According to PET-OMAD-S (machine-learned potential), Ca_Sr (site 2 of 2) in CuSr₂Si (#160) (1 out of 26) has a ΔE_sub of -0.7 eV. According to LDA, Te substituting for Se in Ag2Bi2O2SSe (P4mm) (1 in 4) (remark: doubtful: it includes the strain energy of another functional's geometry) has a ΔE_sub of 0.4 eV. According to vdW-DF2, Ag_V (4-fold site) in beta-vanadium pentoxide (1 out of 8) (remark: doubtful: it includes the strain energy of another functional's geometry) has a ΔE_sub of 10.1 eV. At the PET-OMat-S (machine-learned potential) level, Sb substituting for W (site 3 of 3) in V2W3C2N3 (P3m1) (1 in 12) shows a ΔE_sub of 5.7 eV.